Calculated properties

| formula | symmetry | case | theory | result |
|---|---|---|---|---|
| K3LiAuO4 | C2/c, #15 | - | DFT (r2SCAN) | Au quadrupolar coupling magnitude 543 MHz; position of the highest-frequency peak in the gold NQR spectrum 273 MHz |
| NaHg6F12 | R-3, #148 | - | DFT (r2SCAN) | Hg quadrupolar coupling magnitude 55.4 MHz; position of the highest-frequency peak in the mercury NQR spectrum 30.1 MHz |
| Y4Pt2Zn | R-3m, #166 | - | DFT (r2SCAN) | Pt-site Vzz -0.43 ×10²¹ V/m²; quadrupole asymmetry parameter for platinum 0.00 |
| monoclinic ZrO2 | P2_1/c, #14 | O self-interstitial (O_{i}), in the growth limit that most favours this defect | r2SCAN with HSE06 band edges | formation energy E_f of the defect with charge +2 for a Fermi level at the top of the valence band 0.70 eV; formation energy E_f of the defect with charge 0 for a Fermi level at the top of the valence band 2.56 eV |